DFT results

Q: What does r2SCAN+rVV10 give for the reaction BuPO3H2 → O2P(OH)Bu* + H* (by O-H scission; BuPO3H2 = butylphosphonic acid) on hydroxylated m-ZrO2(-111) with 4.5 bridging OH/nm² (A = 1.33 nm² per cell) (remark: not checked against measurements; the product is barely a minimum)?
A: The reaction energy (from the separated reactants to the adsorbed products) is -2.47 eV.

Task: estimate the HSE06 + Boltzmann transport with a constant mean free path result for palladium diantimonide (space group No. 205) (crystal structure from r2SCAN) (remark: the same calculation in r2SCAN missed its lab check).
Answer: ordinary weak-field Hall coefficient at 295 K (negative if electron-like) 8.12 ×10⁻¹⁰ m³/C

Task: estimate the HSE06-D3(BJ)//r2SCAN+rVV10 result for the reaction Al(NH2)2* + F* → Al vacancy + AlF(NH2)2(g) at a top Al atom (originally bonded to 5 F) on surface site with coordination number 5 on α-AlF3(01-12) (surface area of 1.92 nm² per cell) (remark: not checked against measurements).
Answer: desorption energy of the etch product 5.67 eV

Q: What does RPBE at r2SCAN's lattice give for a tin–hydrogen defect pair (Sn_Ga–H_i) in β-gallium sesquioxide (charge 0, at a 6-fold site of Ga, Cs symmetry, local vibrational mode: the 3rd highest of 3, a bend or wag of H across its bonds to Ga and Ga)?
A: The harmonic wavenumber is 1006 cm-1.

Task: estimate the PBE0-D3(BJ)//ωB97X-D3(BJ) result for gaseous Al(NMe2) (name: (dimethylamido)aluminium) (remark: not checked against measurements).
Answer: adiabatic ionization energy 7.70 eV

Q: What does optB88-vdW//rev-vdW-DF2 give for cyclo[CCHCHCHCH]* ⟶ CHCHCHCHC* on NiAl(110) with mixed Al/Ni termination (remark: the same calculation in rev-vdW-DF2 missed its lab check)?
A: The activation barrier from the adsorbed reactant is 1.19 eV.

Task: estimate the transition-state theory on RPBE//r2SCAN+rVV10 result for the etch step (*O)2SiF2 + H(g) → (*O)SiHF2 + *O• (H• breaking the Si-O back bond, from the Si side) on amorphous SiO2 with a surface F coverage of 4.1 nm⁻² (initial bond lengths of one Si at the site: Si–F 1.56, 1.58 Å and Si–O 1.60, 1.61 Å, 1.60 Å bond cleaved, 1.45 nm² cell) (remark: r2SCAN+rVV10 missed its lab check on barriers; a lower path may exist; one patch of a glass that a learned potential made; one site of one small amorphous model; semilocal DFT tends to lower or remove radicals' barriers; the surface is metastable, as it has a lower form).
Answer: log10 of the rate of crossing the barrier in s⁻¹ (from the gas at 1 Torr, per free site, 25 °C) -32.1, log10 of the rate of crossing the barrier in s⁻¹ (from the gas at 1 Torr, per free site, 250 °C) -16.0 and log10 of the rate of crossing the barrier in s⁻¹ (from the gas at 1 Torr, per free site, 600 °C) -7.5

Q: What does r2SCAN with HSE06 band edges give for an interstitial cobalt atom (Co_i) in zinc-blende boron monophosphide (space group No. 216) (remark: a lower state may be missing)?
A: The highest stable charge is 1 e and the lowest stable charge is -1 e.

Task: estimate the r2SCAN+rVV10 result for a surface Ru atom (bonded to 9 Ru, and to N of the adsorbate; 1.1 Å below the adsorbate-free surface's top heavy atom) beside the adsorbed product of the step Ti(NMe2)4 → Ti(NMe2)3* + NMe2* on O(2×2)/Ru(0001) surface with hcp-site O at 1/4 ML coverage (adsorption density 0.99 nm⁻²) (remark: the product may have lower forms).
Answer: shortest bond length Ru-Ru 2.58 Å, longest bond length Ru-Ru 2.77 Å and bond length Ru-N (to the adsorbate) 2.10 Å

Q: What does PBEsol (partly with r2SCAN force constants) + T-matrix and Boltzmann transport give for As on Ga's site in zinc-blende GaP (space group F-43m) (charge +2, no free-carrier scattering) (remark: the same calculation in r2SCAN missed its lab check on dopants that give free carriers; the defect's scattering is probably a little low)?
A: The lattice thermal conductivity at 300 K (1e17 defects/cm³) is 96.9 W/(m K), the lattice thermal conductivity at 300 K (1e18 defects/cm³) is 96.5 W/(m K), the lattice thermal conductivity at 300 K (1e19 defects/cm³) is 93.2 W/(m K), the lattice thermal conductivity at 300 K (1e20 defects/cm³) is 73.7 W/(m K) and the lattice thermal conductivity at 300 K (1e21 defects/cm³) is 38.5 W/(m K).

Task: estimate the HSE06 + Boltzmann transport with a constant relaxation time result for LuPtSn (space group P-62m) (r2SCAN structure) (remark: the same calculation in r2SCAN missed its lab check on Hall coefficients for a constant mean free path; so anisotropic that a polycrystal's value can lie far from the mean).
Answer: ordinary weak-field Hall coefficient at 295 K (negative if electron-like) (field along a) 4.08 ×10⁻¹⁰ m³/C, ordinary weak-field Hall coefficient at 295 K (negative if electron-like) (field along c) 38.0 ×10⁻¹⁰ m³/C and ordinary weak-field Hall coefficient at 295 K (negative if electron-like) (averaged over directions) 15.4 ×10⁻¹⁰ m³/C

Task: estimate the rev-vdW-DF2 result for OH adsorbed on the Cu(111) surface.
Answer: net Bader charge on the adsorbate -0.58 e, work function change on adsorption (one adsorbate per 0.9 nm²) -0.44 eV and highest harmonic wavenumber of the adsorbate 3651 cm-1